First-principles data

Compound & Symmetry & System & Theory & Result \\
\hline
tetragonal Cu2GaAlSe4 & No. 82 & - & AMSET without the carriers' screening of phonons (r2SCAN's bands fitted to HSE06's, with spin-orbit coupling) & p-type carrier mobility at 900 K computed with AMSET 14 cm2/V·s; maximum p-type power factor at 900 K from AMSET 26.7 μW/(cm K²); AMSET-predicted Seebeck coefficient α at nh = 10¹⁹ cm⁻³ and T = 900 K 504 μV K⁻¹; ZT_max (p-type, T = 900 K, κph assumed) 1.17; AMSET-calculated p-type mobility at 900 K along the axis with the second-highest mobility 13 cm2/V·s; inverse hole lifetime due to polar phonons in the impurity-free crystal at 900 K 128.3 per ps \\
BaZn2Si2O7 & Cmcm & - & AMSET without the carriers' screening of phonons (r2SCAN's bands fitted to HSE06's, with spin-orbit coupling) & p-type carrier mobility at 900 K computed with AMSET 0.0 cm2/V·s; maximum p-type power factor at 900 K from AMSET 0.5 μW/(cm K²); AMSET-predicted Seebeck coefficient α at nh = 10¹⁹ cm⁻³ and T = 900 K 551 μV K⁻¹; ZT_max (p-type, T = 900 K, κph assumed) 0.05; AMSET-calculated p-type mobility at 900 K along the axis with the second-highest mobility 0.0 cm2/V·s; inverse hole lifetime due to polar phonons in the impurity-free crystal at 900 K 2221.5 per ps \\
Cu2MgSnTe4 & I-42m & - & AMSET without the carriers' screening of phonons (r2SCAN's bands fitted to HSE06's, with spin-orbit coupling) & p-type carrier mobility at 900 K computed with AMSET 63 cm2/V·s; maximum p-type power factor at 900 K from AMSET 38.3 μW/(cm K²); AMSET-predicted Seebeck coefficient α at nh = 10¹⁹ cm⁻³ and T = 900 K 413 μV K⁻¹; ZT_max (p-type, T = 900 K, κph assumed) 1.62; AMSET-calculated p-type mobility at 900 K along the axis with the second-highest mobility 61 cm2/V·s; inverse hole lifetime due to polar phonons in the impurity-free crystal at 900 K 44.2 per ps \\
orthorhombic GaAl4Sb5 & No. 44 & - & AMSET without the carriers' screening of phonons (r2SCAN's bands fitted to HSE06's, with spin-orbit coupling) & p-type carrier mobility at 900 K computed with AMSET 119 cm2/V·s; maximum p-type power factor at 900 K from AMSET 41.5 μW/(cm K²); AMSET-predicted Seebeck coefficient α at nh = 10¹⁹ cm⁻³ and T = 900 K 386 μV K⁻¹; ZT_max (p-type, T = 900 K, κph assumed) 1.77; AMSET-calculated p-type mobility at 900 K along the axis with the second-highest mobility 118 cm2/V·s; inverse hole lifetime due to polar phonons in the impurity-free crystal at 900 K 28.6 per ps \\
chalcopyrite BeSnAs2 & No. 122 & temperature: 900, bands: hse06, carriers: holes, doping: 19 & AMSET without the carriers' screening of phonons (r2SCAN's bands fitted to HSE06's, without spin-orbit coupling) & p-type carrier mobility at 900 K computed with AMSET 93 cm2/V·s; AMSET-calculated p-type mobility at 900 K along the axis with the second-highest mobility 95 cm2/V·s; fraction of hole scattering due to polar phonons in the pure crystal at 900 K 84 %; inverse hole lifetime due to polar phonons in the impurity-free crystal at 900 K 45.3 per ps; hole mobility at p = 10¹⁹ cm⁻³ and 900 K (AMSET) 69 cm2/V·s; AMSET electrical conductivity at 900 K for a hole concentration of 10¹⁹ cm⁻³ 110 S/cm \\
orthorhombic MgCd2ZnO4 & No. 74 & - & AMSET without the carriers' screening of phonons (r2SCAN's bands fitted to HSE06's, with spin-orbit coupling) & p-type carrier mobility at 900 K computed with AMSET 2 cm2/V·s; maximum p-type power factor at 900 K from AMSET 16.1 μW/(cm K²); AMSET-predicted Seebeck coefficient α at nh = 10¹⁹ cm⁻³ and T = 900 K 613 μV K⁻¹; ZT_max (p-type, T = 900 K, κph assumed) 1.01; AMSET-calculated p-type mobility at 900 K along the axis with the second-highest mobility 2 cm2/V·s; inverse hole lifetime due to polar phonons in the impurity-free crystal at 900 K 734.5 per ps \\
orthorhombic PbBrCl (lead bromochloride) & No. 62 & - & AMSET without the carriers' screening of phonons (r2SCAN's bands fitted to HSE06's, with spin-orbit coupling) & p-type carrier mobility at 900 K computed with AMSET 0.0 cm2/V·s; maximum p-type power factor at 900 K from AMSET 1.4 μW/(cm K²); AMSET-predicted Seebeck coefficient α at nh = 10¹⁹ cm⁻³ and T = 900 K 572 μV K⁻¹; ZT_max (p-type, T = 900 K, κph assumed) 0.13; AMSET-calculated p-type mobility at 900 K along the axis with the second-highest mobility 0.0 cm2/V·s; inverse hole lifetime due to polar phonons in the impurity-free crystal at 900 K 1681.0 per ps \\
rhombohedral MgCN2 (magnesium cyanamide) & No. 166 & temperature: 900, bands: hse06, carriers: holes, doping: 19 & AMSET without the carriers' screening of phonons (r2SCAN's bands fitted to HSE06's, with spin-orbit coupling) & p-type carrier mobility at 900 K computed with AMSET 1 cm2/V·s; AMSET-calculated p-type mobility at 900 K along the axis with the second-highest mobility 1 cm2/V·s; fraction of hole scattering due to polar phonons in the pure crystal at 900 K 97 %; inverse hole lifetime due to polar phonons in the impurity-free crystal at 900 K 992.2 per ps; hole mobility at p = 10¹⁹ cm⁻³ and 900 K (AMSET) 1 cm2/V·s; AMSET electrical conductivity at 900 K for a hole concentration of 10¹⁹ cm⁻³ 2 S/cm \\